Simulation summary

With DFT-r2SCAN, we obtain for a boron dopant on a silicon site in 4H-SiC (on the 2b site with 4 C neighbours at a mean 1.89 Å) a B–C nearest-neighbour bond length for charge 0 of 1.66 angstrom and an off-center distance of the B dopant, charge state 0 of 0.30 angstrom.